Relaxed structures from a DFT study of N substituting for O at the (-111) twin boundary in monoclinic HfO2

They can include metastable forms and reference structures, such as a clean host or a free molecule. Learned potentials proposed many of the starting structures, and made any amorphous part.

A periodic cell (Hf120NO239, charge -1), relaxed in r2SCAN:
360
Lattice="10.2331 -6.5272 0 9.9524 6.5272 0 3.0351 1.2752 31.4417" pbc="T T T"
O 1.639 0.703 0.029
O 8.371 0.702 0.029
O 15.097 0.7 0.029
O 10.013 -2.736 0.253
O 6.517 3.795 0.254
O 13.233 3.788 0.259
Hf 9.938 -4.948 0.519
O 6.263 -0.58 0.456
O 12.99 -0.583 0.457
Hf 6.437 1.582 0.518
Hf 13.162 1.58 0.52
O 9.485 5.947 0.469
Hf 8.269 -1.387 0.731
Hf 14.998 -1.387 0.733
Hf 11.493 5.143 0.745
Hf 5.057 -2.074 1.133
Hf 11.785 -2.075 1.137
O 6.977 -2.946 1.215
O 13.707 -2.945 1.219
Hf 3.258 1.539 1.241
Hf 9.982 1.538 1.245
Hf 16.71 1.541 1.243
O 10.197 3.577 1.215
Hf 8.282 4.457 1.159
O 3.484 -0.615 1.553
O 10.199 -0.625 1.569
O 16.925 -0.619 1.575
O 11.507 -4.094 1.818
O 8.001 2.431 1.823
O 14.73 2.431 1.818
O 8.718 -4.897 2.131
O 5.223 1.626 2.133
O 11.947 1.62 2.138
O 7.994 -0.946 2.781
O 14.72 -0.941 2.783
O 11.24 5.564 2.78
O 5.22 -1.774 3.165
O 11.946 -1.77 3.169
O 8.433 4.756 3.185
O 3.029 1.334 3.397
O 9.747 1.315 3.401
O 16.474 1.331 3.4
Hf 3.198 -0.862 3.691
Hf 9.931 -0.86 3.699
Hf 16.66 -0.858 3.704
O 9.777 -2.898 3.811
O 6.268 3.627 3.816
O 13.005 3.62 3.817
Hf 11.719 -3.822 3.975
Hf 8.222 2.708 3.982
Hf 14.944 2.71 3.978
Hf 8.481 -4.459 4.142
Hf 4.978 2.068 4.143
Hf 11.701 2.069 4.148
O 10.425 -5.342 4.29
O 6.924 1.176 4.301
O 13.655 1.177 4.314
Hf 6.733 -0.853 4.402
Hf 13.463 -0.853 4.404
Hf 9.956 5.674 4.459
O 6.969 -3.045 4.707
O 13.695 -3.044 4.708
O 10.191 3.461 4.679
O 4.752 0.046 4.9
O 11.472 0.043 4.904
O 18.182 0.063 4.893
O 8.661 -0.755 5.288
O 15.389 -0.756 5.291
O 1.977 -0.708 5.274
O 11.512 -3.353 5.961
O 7.997 3.143 5.963
O 14.745 3.166 5.962
O 8.724 -4.182 6.325
O 5.21 2.346 6.327
O 11.944 2.362 6.325
O 6.49 -1.075 6.542
O 13.217 -1.067 6.544
N 9.738 5.449 6.558
Hf 6.737 -3.281 6.853
Hf 13.454 -3.274 6.856
Hf 9.955 3.334 6.853
O 3.029 1.231 6.971
O 9.764 1.22 6.959
O 16.478 1.226 6.964
Hf 4.962 0.325 7.097
Hf 11.695 0.345 7.103
Hf 18.483 0.298 7.091
Hf 8.474 -0.316 7.289
Hf 15.201 -0.325 7.293
Hf 11.646 6.176 7.29
O 3.681 -1.231 7.416
O 10.413 -1.217 7.435
O 17.129 -1.227 7.439
Hf 10.218 -3.26 7.547
Hf 6.718 3.267 7.542
Hf 13.451 3.269 7.549
O 10.482 -5.4 7.891
O 6.948 1.071 7.859
O 13.683 1.079 7.862
O 14.958 -2.35 8.075
O 8.239 -2.347 8.072
O 11.492 4.154 8.113
O 12.163 -3.146 8.44
O 8.653 3.337 8.45
O 15.394 3.365 8.441
O 4.782 0.739 9.111
O 18.254 0.73 9.116
O 11.516 0.751 9.115
O 1.971 -0.05 9.508
O 8.703 -0.041 9.496
O 15.431 -0.043 9.496
O 9.984 -3.475 9.708
O 6.473 3.038 9.699
O 13.225 3.036 9.711
Hf 20.173 0.847 10.001
Hf 6.71 0.851 9.995
Hf 13.444 0.851 10.001
O 6.526 -1.181 10.095
O 13.254 -1.18 10.098
O 9.753 5.34 10.104
Hf 8.474 -2.066 10.253
Hf 15.2 -2.071 10.251
Hf 11.704 4.453 10.259
Hf 11.957 -2.709 10.423
Hf 8.457 3.813 10.421
Hf 15.188 3.813 10.426
O 13.905 -3.629 10.582
O 10.404 2.898 10.601
O 17.134 2.898 10.582
Hf 3.514 0.856 10.696
Hf 10.246 0.86 10.699
Hf 16.984 0.855 10.692
O 10.428 -1.322 10.995
O 17.155 -1.331 10.991
O 13.654 5.198 10.996
O 11.738 -4.752 11.233
O 8.23 1.77 11.233
O 14.968 1.767 11.233
O 5.453 0.941 11.617
O 12.185 0.939 11.621
O 18.913 0.943 11.623
O 8.232 -1.622 12.263
O 14.96 -1.623 12.262
O 11.458 4.908 12.271
O 12.176 -2.429 12.581
O 8.67 4.097 12.584
O 15.403 4.095 12.581
O 3.25 0.622 12.83
O 9.979 0.624 12.831
O 16.71 0.62 12.829
O 9.978 -3.579 13.182
Hf 10.196 -1.537 13.156
Hf 16.924 -1.538 13.154
O 6.472 2.947 13.179
O 13.204 2.946 13.179
Hf 13.419 4.988 13.158
Hf 11.899 -4.45 13.264
Hf 8.394 2.077 13.264
Hf 15.126 2.073 13.262
Hf 5.181 1.388 13.666
Hf 11.911 1.389 13.668
Hf 18.638 1.387 13.669
Hf 7.017 -1.579 13.881
Hf 13.746 -1.579 13.88
O 7.19 0.582 13.94
O 13.92 0.582 13.943
O 20.648 0.583 13.945
Hf 10.241 4.948 13.883
O 13.673 -3.789 14.143
O 10.169 2.737 14.145
O 16.897 2.736 14.145
O 5.083 -0.7 14.37
O 11.811 -0.699 14.37
O 18.54 -0.7 14.371
O 8.926 -1.323 14.729
O 15.655 -1.325 14.729
O 12.151 5.202 14.733
O 5.332 2.231 15.533
O 12.061 2.232 15.534
O 18.789 2.233 15.535
O 11.593 -3.283 15.769
O 8.088 3.242 15.767
O 14.816 3.246 15.771
O 6.964 -1.936 16.075
O 13.692 -1.936 16.075
O 10.187 4.591 16.077
O 3.539 0.361 16.208
O 10.267 0.361 16.208
O 16.995 0.361 16.207
Hf 13.618 -4.092 16.355
Hf 10.114 2.435 16.355
Hf 16.842 2.435 16.356
Hf 5.008 -1.132 16.522
Hf 11.737 -1.132 16.521
Hf 18.464 -1.131 16.521
Hf 8.436 -0.541 16.729
Hf 15.164 -0.541 16.729
Hf 11.66 5.986 16.73
O 6.446 0.321 16.933
O 13.174 0.321 16.933
O 19.902 0.322 16.934
Hf 10.155 -4.138 17.016
Hf 6.65 2.389 17.015
Hf 13.379 2.39 17.017
O 9.876 -1.952 17.32
O 16.604 -1.952 17.319
O 13.099 4.575 17.321
O 12.07 -5.029 17.559
O 8.565 1.499 17.559
O 15.293 1.498 17.559
O 4.614 2.534 17.955
O 11.343 2.534 17.955
O 18.071 2.535 17.956
O 12.078 -1.699 18.499
O 8.573 4.827 18.499
O 15.302 4.828 18.499
O 8.145 -0.849 18.877
O 14.874 -0.849 18.877
O 11.369 5.679 18.878
O 10.343 -3.931 19.179
O 6.839 2.596 19.178
O 13.567 2.596 19.179
Hf 10.119 -1.744 19.449
Hf 16.847 -1.744 19.449
Hf 13.343 4.784 19.45
O 3.597 0.304 19.509
O 10.325 0.304 19.509
O 17.054 0.304 19.509
Hf 11.859 -5.346 19.694
Hf 8.355 1.181 19.694
Hf 15.084 1.181 19.694
Hf 4.865 1.864 19.887
Hf 11.593 1.864 19.887
Hf 18.322 1.864 19.887
O 13.137 -3.798 20.094
Hf 6.624 -1.761 20.105
Hf 13.352 -1.761 20.104
O 9.633 2.729 20.094
O 16.361 2.729 20.095
Hf 9.847 4.766 20.104
O 6.386 0.423 20.424
O 13.115 0.423 20.424
O 19.843 0.423 20.424
O 8.604 -2.644 20.658
O 15.333 -2.644 20.658
O 11.828 3.883 20.658
O 11.415 -1.817 21.017
O 7.91 4.71 21.017
O 14.639 4.71 21.017
O 8.573 0.696 21.681
O 15.301 0.696 21.681
O 11.797 7.224 21.681
O 4.642 1.558 22.057
O 11.37 1.558 22.057
O 18.099 1.558 22.057
O 6.862 -1.546 22.27
O 13.591 -1.547 22.27
O 10.086 4.981 22.269
Hf 6.627 0.642 22.574
Hf 13.356 0.642 22.574
Hf 20.084 0.642 22.574
O 10.326 -3.844 22.654
O 6.821 2.684 22.654
O 13.55 2.683 22.653
Hf 8.37 -2.952 22.839
Hf 15.098 -2.952 22.839
Hf 11.594 3.575 22.838
Hf 11.623 -2.3 23.004
Hf 8.119 4.227 23.004
Hf 14.847 4.227 23.004
O 9.667 -1.408 23.186
O 16.396 -1.408 23.186
O 12.891 5.119 23.186
Hf 3.133 0.634 23.269
Hf 9.862 0.634 23.269
Hf 16.59 0.634 23.269
O 13.131 -3.706 23.571
O 9.626 2.821 23.57
O 16.355 2.821 23.571
O 5.118 -0.282 23.783
O 11.846 -0.282 23.783
O 18.575 -0.282 23.783
O 7.916 0.579 24.159
O 14.645 0.578 24.159
O 21.373 0.578 24.16
O 15.307 -3.434 24.824
O 11.803 3.092 24.823
O 18.531 3.092 24.824
O 11.388 -2.607 25.182
O 7.884 3.92 25.182
O 14.613 3.919 25.181
O 3.373 0.853 25.417
O 10.102 0.852 25.416
O 16.831 0.852 25.416
Hf 13.369 -3.491 25.738
O 6.855 -1.453 25.745
O 13.584 -1.453 25.746
Hf 9.865 3.036 25.737
Hf 16.594 3.036 25.738
O 10.08 5.074 25.747
Hf 11.624 -0.588 25.956
Hf 18.353 -0.589 25.956
Hf 14.848 5.939 25.955
Hf 8.133 0.094 26.15
Hf 14.863 0.094 26.149
Hf 11.358 6.622 26.149
O 6.163 0.972 26.33
O 12.892 0.971 26.33
O 19.62 0.972 26.33
Hf 9.874 -3.507 26.393
Hf 6.37 3.019 26.393
Hf 13.099 3.018 26.392
O 9.649 -1.32 26.662
O 16.379 -1.32 26.663
O 12.873 5.207 26.661
O 11.847 -4.401 26.963
O 8.343 2.125 26.963
O 15.073 2.123 26.962
O 14.643 -3.553 27.341
O 11.14 2.972 27.339
O 17.867 2.974 27.341
O 11.873 -1.258 27.885
O 18.603 -1.259 27.887
O 15.098 5.269 27.886
O 7.921 -0.223 28.282
O 14.652 -0.223 28.282
O 11.148 6.307 28.282
O 10.116 -3.298 28.521
O 6.612 3.228 28.52
O 13.345 3.226 28.517
Hf 9.836 -1.112 28.826
Hf 16.568 -1.114 28.827
Hf 13.064 5.413 28.825
O 3.313 0.956 28.91
O 10.041 0.955 28.907
O 16.771 0.954 28.908
Hf 8.052 1.818 29.114
Hf 14.781 1.817 29.114
Hf 21.508 1.818 29.113
Hf 4.751 2.407 29.323
Hf 11.481 2.409 29.319
Hf 18.208 2.408 29.322
Hf 13.103 -1.159 29.487
Hf 9.602 5.368 29.488
Hf 16.323 5.369 29.491
O 6.221 0.916 29.634
O 12.95 0.915 29.633
O 19.676 0.916 29.63
O 13.028 -3.314 29.765
O 9.524 3.212 29.763
O 16.253 3.212 29.765
O 8.399 -1.964 30.076
O 15.129 -1.968 30.072
O 11.624 4.547 30.055
O 11.156 -0.955 30.306
O 17.886 -0.957 30.309
O 14.378 5.571 30.308
O 7.564 2.605 31.109
O 14.29 2.598 31.112
O 21.017 2.597 31.11

A periodic cell (Hf120NO239, charge -1), relaxed in r2SCAN:
360
Lattice="10.2331 -6.5272 0 9.9524 6.5272 0 3.0351 1.2752 31.4417" pbc="T T T"
O 1.64 0.7 0.03
O 8.369 0.7 0.029
O 15.097 0.699 0.03
O 10.011 -2.736 0.255
O 6.506 3.79 0.255
O 13.235 3.79 0.257
Hf 9.939 -4.948 0.519
O 6.26 -0.583 0.456
O 12.988 -0.582 0.457
Hf 6.434 1.579 0.517
Hf 13.162 1.579 0.52
O 9.486 5.946 0.461
Hf 8.27 -1.387 0.731
Hf 14.998 -1.388 0.732
Hf 11.494 5.139 0.734
Hf 5.057 -2.077 1.136
Hf 11.782 -2.072 1.138
Hf 8.281 4.45 1.136
O 6.978 -2.948 1.218
O 13.704 -2.946 1.221
Hf 3.256 1.539 1.242
Hf 9.984 1.538 1.246
Hf 16.712 1.537 1.244
O 10.203 3.581 1.221
O 3.473 -0.622 1.571
O 10.198 -0.62 1.571
O 16.929 -0.623 1.569
O 11.505 -4.094 1.819
O 8.005 2.431 1.816
O 14.732 2.429 1.819
O 8.724 -4.905 2.137
O 5.217 1.62 2.129
O 11.948 1.623 2.138
O 7.996 -0.942 2.777
O 14.723 -0.939 2.78
O 11.223 5.587 2.784
O 5.218 -1.775 3.167
O 11.941 -1.767 3.167
O 8.445 4.758 3.168
O 3.021 1.329 3.404
O 9.753 1.332 3.409
O 16.481 1.322 3.405
Hf 3.209 -0.856 3.704
Hf 9.924 -0.855 3.708
Hf 16.663 -0.86 3.701
O 9.774 -2.898 3.818
O 6.271 3.63 3.8
O 13.004 3.63 3.818
Hf 11.721 -3.812 3.974
Hf 8.218 2.714 3.979
Hf 14.951 2.709 3.977
Hf 8.482 -4.46 4.148
Hf 4.971 2.074 4.141
Hf 11.708 2.071 4.15
O 10.43 -5.346 4.305
O 6.922 1.187 4.296
O 13.654 1.18 4.302
Hf 13.465 -0.85 4.399
Hf 6.736 -0.847 4.399
Hf 9.966 5.676 4.405
O 6.972 -3.052 4.692
O 13.684 -3.036 4.689
O 10.203 3.489 4.701
O 4.751 0.05 4.893
O 11.477 0.044 4.904
O 18.205 0.041 4.904
O 15.392 -0.75 5.285
O 8.655 -0.73 5.285
O 11.893 5.788 5.289
O 11.515 -3.365 5.96
O 14.745 3.146 5.96
O 8.022 3.19 5.95
O 8.717 -4.18 6.328
O 5.183 2.373 6.287
O 11.951 2.351 6.325
O 6.474 -1.127 6.509
O 13.226 -1.079 6.539
O 9.727 5.457 6.542
Hf 6.738 -3.267 6.853
Hf 13.457 -3.269 6.851
Hf 9.957 3.26 6.858
O 3.042 1.231 6.984
O 9.78 1.227 6.961
O 16.495 1.217 6.965
Hf 11.707 0.325 7.108
Hf 18.434 0.316 7.111
Hf 5.029 0.351 7.11
Hf 1.761 -0.325 7.303
Hf 8.425 -0.298 7.309
Hf 15.213 -0.345 7.297
O 3.694 -1.231 7.429
O 10.43 -1.225 7.436
O 17.145 -1.219 7.441
Hf 10.219 -3.246 7.547
Hf 6.721 3.193 7.547
Hf 13.454 3.274 7.545
N 6.938 1.078 7.843
O 10.466 -5.452 7.859
O 13.692 1.067 7.856
O 14.965 -2.362 8.075
O 8.232 -2.345 8.075
O 11.465 4.181 8.073
O 12.164 -3.166 8.438
O 8.678 3.385 8.437
O 15.396 3.354 8.439
O 4.746 0.708 9.126
O 11.52 0.756 9.11
O 18.248 0.755 9.113
O 8.726 -0.063 9.507
O 1.971 -0.046 9.5
O 15.436 -0.043 9.496
O 9.987 -3.482 9.694
O 13.213 3.044 9.692
O 6.484 3.066 9.721
Hf 6.719 0.853 9.941
Hf 13.445 0.853 9.996
Hf 20.175 0.853 9.998
O 6.531 -1.185 10.111
O 13.253 -1.176 10.086
O 9.751 5.352 10.1
Hf 8.475 -2.068 10.258
Hf 15.207 -2.068 10.253
Hf 11.698 4.459 10.257
Hf 11.964 -2.709 10.422
Hf 8.453 3.819 10.418
Hf 15.189 3.822 10.425
O 13.903 -3.62 10.583
O 10.407 2.9 10.584
O 17.131 2.898 10.589
Hf 3.525 0.862 10.709
Hf 10.248 0.858 10.697
Hf 16.978 0.86 10.701
O 10.434 -1.331 11
O 17.161 -1.315 11
O 13.646 5.193 11.003
O 11.736 -4.753 11.235
O 8.242 1.772 11.215
O 14.962 1.77 11.231
O 12.188 0.941 11.617
O 18.914 0.946 11.619
O 5.435 0.964 11.62
O 8.238 -1.631 12.269
O 14.961 -1.62 12.262
O 11.452 4.902 12.267
O 12.179 -2.431 12.582
O 8.674 4.096 12.577
O 15.401 4.094 12.582
O 3.239 0.615 12.847
O 9.983 0.62 12.826
O 16.709 0.626 12.832
O 9.979 -3.581 13.186
Hf 10.198 -1.541 13.157
Hf 16.926 -1.538 13.155
Hf 8.393 2.07 13.242
O 13.201 2.945 13.181
O 6.479 2.95 13.185
Hf 13.418 4.988 13.159
Hf 11.899 -4.453 13.267
Hf 15.123 2.075 13.263
Hf 5.182 1.384 13.656
Hf 11.91 1.387 13.667
Hf 18.639 1.387 13.669
Hf 7.018 -1.579 13.881
Hf 13.746 -1.58 13.88
O 7.191 0.58 13.931
O 13.918 0.583 13.943
O 20.645 0.58 13.945
Hf 10.238 4.945 13.882
O 13.676 -3.788 14.142
O 10.158 2.732 14.146
O 16.895 2.736 14.148
O 5.084 -0.703 14.371
O 11.812 -0.7 14.371
O 18.538 -0.702 14.371
O 8.926 -1.322 14.732
O 15.654 -1.323 14.73
O 12.147 5.197 14.733
O 5.332 2.231 15.534
O 12.057 2.232 15.533
O 18.788 2.231 15.536
O 11.592 -3.287 15.766
O 14.814 3.244 15.77
O 8.086 3.255 15.787
O 6.963 -1.938 16.077
O 13.691 -1.937 16.077
O 10.186 4.59 16.079
O 3.537 0.359 16.207
O 10.267 0.36 16.212
O 16.993 0.361 16.209
Hf 13.621 -4.094 16.351
Hf 10.108 2.435 16.354
Hf 16.84 2.434 16.355
Hf 5.007 -1.132 16.519
Hf 11.736 -1.132 16.52
Hf 18.462 -1.134 16.523
Hf 8.435 -0.543 16.729
Hf 15.163 -0.541 16.728
Hf 11.658 5.985 16.728
O 6.445 0.32 16.932
O 13.172 0.321 16.934
O 19.902 0.32 16.934
Hf 10.155 -4.139 17.016
Hf 6.646 2.389 17.016
Hf 13.375 2.389 17.015
O 9.875 -1.954 17.321
O 16.599 -1.95 17.324
O 13.098 4.575 17.322
O 12.07 -5.029 17.56
O 8.563 1.495 17.56
O 15.291 1.498 17.56
O 4.612 2.533 17.956
O 11.34 2.534 17.955
O 18.07 2.533 17.956
O 12.076 -1.699 18.501
O 8.57 4.831 18.503
O 15.3 4.828 18.5
O 8.144 -0.85 18.879
O 14.871 -0.848 18.88
O 11.368 5.678 18.879
O 10.342 -3.932 19.18
O 6.837 2.596 19.181
O 13.565 2.596 19.179
Hf 10.117 -1.744 19.448
Hf 13.341 4.783 19.449
Hf 16.844 -1.743 19.45
O 3.595 0.303 19.512
O 10.323 0.303 19.511
O 17.051 0.304 19.512
Hf 11.858 -5.346 19.692
Hf 8.353 1.181 19.692
Hf 15.081 1.182 19.693
Hf 4.863 1.864 19.887
Hf 11.59 1.864 19.885
Hf 18.32 1.864 19.886
O 13.136 -3.798 20.096
Hf 6.622 -1.761 20.104
Hf 13.35 -1.76 20.104
O 9.631 2.729 20.095
O 16.359 2.729 20.096
Hf 9.845 4.767 20.105
O 6.384 0.423 20.425
O 13.112 0.424 20.426
O 19.841 0.423 20.425
O 8.603 -2.645 20.66
O 15.331 -2.644 20.66
O 11.826 3.883 20.66
O 11.412 -1.817 21.018
O 18.141 -1.816 21.019
O 14.636 4.71 21.018
O 8.57 0.697 21.682
O 15.299 0.697 21.682
O 11.794 7.224 21.682
O 4.64 1.558 22.059
O 11.368 1.558 22.059
O 18.097 1.558 22.059
O 6.86 -1.546 22.271
O 13.588 -1.546 22.271
O 10.084 4.981 22.271
Hf 6.625 0.642 22.573
Hf 13.353 0.642 22.573
Hf 20.082 0.642 22.573
O 10.324 -3.844 22.656
O 6.819 2.683 22.656
O 13.548 2.684 22.656
Hf 8.368 -2.952 22.838
Hf 15.096 -2.951 22.838
Hf 11.592 3.576 22.838
Hf 11.621 -2.3 23.003
Hf 8.116 4.227 23.004
Hf 14.845 4.227 23.003
O 9.665 -1.408 23.188
O 16.393 -1.408 23.189
O 12.889 5.119 23.188
Hf 3.131 0.634 23.268
Hf 9.859 0.634 23.268
Hf 16.588 0.634 23.268
O 13.129 -3.705 23.572
O 9.624 2.822 23.572
O 16.353 2.822 23.572
O 5.116 -0.283 23.785
O 11.844 -0.283 23.785
O 18.573 -0.283 23.785
O 7.914 0.579 24.161
O 14.642 0.579 24.161
O 21.371 0.579 24.161
O 15.305 -3.435 24.825
O 11.801 3.093 24.825
O 18.529 3.093 24.825
O 11.387 -2.608 25.184
O 7.882 3.919 25.184
O 14.61 3.919 25.184
O 3.372 0.853 25.418
O 10.1 0.853 25.418
O 16.828 0.853 25.418
Hf 13.367 -3.491 25.737
O 6.853 -1.453 25.748
O 13.582 -1.453 25.747
Hf 9.863 3.036 25.737
Hf 16.591 3.036 25.738
O 10.078 5.074 25.747
Hf 11.622 -0.588 25.955
Hf 18.35 -0.588 25.955
Hf 14.846 5.939 25.955
Hf 8.132 0.094 26.148
Hf 14.86 0.094 26.148
Hf 11.355 6.621 26.148
O 6.161 0.972 26.332
O 12.889 0.972 26.333
O 19.618 0.972 26.332
Hf 9.872 -3.508 26.393
Hf 6.368 3.019 26.392
Hf 13.096 3.019 26.393
O 9.648 -1.32 26.663
O 16.376 -1.32 26.662
O 12.872 5.207 26.663
O 11.846 -4.403 26.965
O 8.341 2.124 26.964
O 15.069 2.124 26.965
O 14.641 -3.552 27.343
O 11.137 2.975 27.343
O 17.865 2.975 27.343
O 11.872 -1.259 27.886
O 18.6 -1.259 27.887
O 15.096 5.268 27.887
O 7.921 -0.223 28.283
O 14.65 -0.223 28.283
O 11.145 6.304 28.283
O 10.115 -3.299 28.522
O 6.611 3.228 28.52
O 13.339 3.228 28.523
Hf 9.836 -1.114 28.825
Hf 16.565 -1.114 28.825
Hf 13.061 5.414 28.826
O 3.312 0.954 28.909
O 10.041 0.954 28.908
O 16.769 0.954 28.909
Hf 8.051 1.817 29.112
Hf 14.779 1.817 29.113
Hf 21.507 1.817 29.112
Hf 4.75 2.408 29.32
Hf 11.479 2.407 29.321
Hf 18.207 2.407 29.321
Hf 13.101 -1.16 29.486
Hf 9.597 5.368 29.487
Hf 16.325 5.368 29.487
O 6.219 0.915 29.633
O 12.949 0.914 29.634
O 19.676 0.915 29.634
O 13.027 -3.316 29.767
O 9.524 3.212 29.764
O 16.252 3.212 29.766
O 8.398 -1.968 30.073
O 15.127 -1.97 30.071
O 11.623 4.561 30.075
O 11.155 -0.957 30.307
O 17.882 -0.956 30.308
O 14.379 5.572 30.309
O 7.559 2.601 31.109
O 14.288 2.601 31.113
O 21.017 2.598 31.113
